Computed values

Crystal	Space group	Functional	Result
trigonal PdAs2O6(10-12) slab	P-31m	DFT-r2SCAN	γ_surf 1.02 J/m²
rhombohedral KRbO	R-3m	DFT-r2SCAN	optical dielectric constant calculated with r2SCAN 3.09